First-principles data

Crystal & Symmetry & Case & Method & Result \\
\hline
CuBe$_2$AlTe$_4$ & I-4, No. 82 & (100) facet & r2SCAN+rVV10 & surface energy σ 1.05 J/m2 \\
InGa12AlN14 & P3 & - & r2SCAN & density 6.02 g/cc; signed distance to the hull of all other phases (positive above) 13 meV/atom; atomization energy per atom 4.50 eV atom⁻¹ \\
Co2Be2B & P-3m1 & - & PBEsol & formation enthalpy -0.02 eV atom⁻¹ \\
ScGa$_2$Al & P4/mmm, No. 123 & (111) facet & r2SCAN & surface energy σ 1.00 J/m2 \\
In$_2$GaAlP$_4$ & I-42m, No. 121 & carriers: electrons & PBEsol, with HSE06's band energies & electron mobility μ$_e$ along the most favorable axis, from full electron–phonon matrix elements 1500 cm²/Vs; μ$_n$ in the basal plane of a hexagonal, trigonal or tetragonal structure 1500 cm²/Vs; μ$_e$ ∥ c in a uniaxial crystal 960 cm²/Vs; n-type weighted mobility μ$_n$(m$_d$*/m$_0$)^(3/2) 120 cm²/Vs; momentum relaxation time τ$_m$ of electrons 150 fs; magnitude of the Seebeck coefficient at an electron concentration of 10¹⁸ cm⁻³ in that model 250 μV K⁻¹ \\
Mo$_2$Re$_2$N & R-3m, No. 166 & - & vdW-DF-cx & formation enthalpy -0.21 eV atom⁻¹ \\
Ga$_5$As$_5$H$_5$I$_2$BrCl$_2$ & P3m1, No. 156 & - & r2SCAN with independent particles and HSE06's gap, at long wavelengths & static birefringence Δn (IPA) 0.262; independent-particle refractive index in the long-wavelength limit 2.41 \\
NbMoO4 & I41md & - & r2SCAN+U & bulk modulus 215 GPa \\
KAuS & Ccc2, No. 37 & temperature: 300 & HSE06 & lattice thermal cond. κ$_{latt}$ ∥ c (T = 300 K, HSE06, Boltzmann eq.) 0.74 W m⁻¹ K⁻¹ \\
Ba$_2$Ca$_2$Zn$_3$As$_3$F$_5$ & R-3m, No. 166 & - & r2SCAN & bulk modulus 64 GPa \\
MgSi$_{10}$C$_{10}$ & R3m, No. 160 & (11-20) facet & r2SCAN & surface energy σ 2.92 J/m2 \\
LiCuFeSnS$_4$ & Pc, No. 7 & - & r2SCAN & density 3.76 g/cc; signed distance to the hull of all other phases (positive above) 31 meV/atom; atomization energy per atom 3.85 eV atom⁻¹ \\
Tl$_4$GeSe$_4$ & P-42$_1$c, No. 114 & - & HSE06 & net magnetization 0.00 μ_B/atom \\
AlSbTe & Pnma & temperature: 600, bands: hse06, carriers: electrons, doping: 19 & perturbation theory (r2SCAN) & ε$_∞$ used in AMSET 9.5 \\
Sr3Pb2Ti6SnO18 & Amm2 & - & r2SCAN & average volume per atom 13.0 A^3/atom \\
In$_7$Sb$_3$Te$_6$ & F222, No. 22 & - & HSE06 & maximum IR mode intensity calculated with HSE06 304 km/mol per formula unit; HSE06 total integrated infrared absorption intensity per unit volume 3.67 km/mol per Å³; HSE06 intensity of the strongest IR band as a share of the total IR intensity 14 %; maximum phonon frequency ω$_{max}$ at Γ (HSE06, no NAC) 190 1/cm \\
MgTlAlGeAs$_4$ & I-4, No. 82 & wavelength: 630, thickness: 600, diameter: 10, bias: 0.5, gap: HSE06, bands: semilocal & a photodiode's simulation (drift-diffusion, with HSE06's gap and AMSET on r2SCAN's bands) & bandwidth (BW) as a photodiode 64.50 GHz; quantum efficiency at a wavelength of 630 nm 99 %; bandwidth-efficiency product 63.76 GHz; saturation photocurrent per unit area 8905.1 A/cm² \\
Ir$_8$ZnAl$_7$ & Pm-3m, No. 221 & spin-orbit: if heavy & the Boltzmann equation for a metal (r2SCAN, scaled by Ziman's formula, with PBEsol's spin-orbit correction) & ρ$_{ph}$(77 K) from Ziman's formula (r2SCAN, with any SOC correction) 0.31 μΩ·cm \\
TcMnB$_2$ & I4$_1$md, No. 109 & - & r2SCAN & net magnetization 0.00 μ_B/atom \\
Hf$_4$MoN$_2$ & I4/mmm, No. 139 & - & r2SCAN & net magnetization 0.00 μ_B/atom \\
NaTaO$_3$ & R-3c, No. 167 & - & DD-r2SCANH with spin-orbit coupling & difference between the lowest direct and fundamental band gaps (E$_{dir}$ − E$_g$) in DD-r2SCANH 0.02 eV \\
CsTiWAsO$_8$ & P3, No. 143 & temperature: 300 & Boltzmann equation in PET-MAD, on a structure that the potential relaxed and DFT didn't & coherence (tunnelling) conductivity normalised to total κ$_L$ at 300 K (BTE, MLIP force constants) 32.10 %; τ$_{4ph}$⁻¹/τ$_{tot}$⁻¹ for heat-carrying phonons at T = 300 K (machine-learned potential, Boltzmann equation) 20.2 %; phonon MFP at 50% of cumulative κ$_L$ at 300 K from the Boltzmann transport equation with an MLIP 2.8 nm; lattice contribution to the a-axis thermal conductivity at 300 K (MLFF + BTE) 1.15 W m⁻¹ K⁻¹; b-axis lattice thermal conductivity at 300 K (machine-learned interatomic potential, phonon BTE) 1.15 W m⁻¹ K⁻¹; phonon thermal conductivity along the c axis at 300 K from the BTE with an ML potential 0.49 W m⁻¹ K⁻¹ \\
TiCuSiTe & P4/nmm, No. 129 & - & HSE06 & calculated band gap 0.00 eV \\
Sr$_2$AuSi$_3$ & Fddd, No. 70 & - & r2SCAN & density 5.36 g/cc; signed distance to the hull of all other phases (positive above) -59 meV/atom; atomization energy per atom 4.19 eV atom⁻¹; electronic density of states at the Fermi level N(E$_F$) 0.18 per eV per atom \\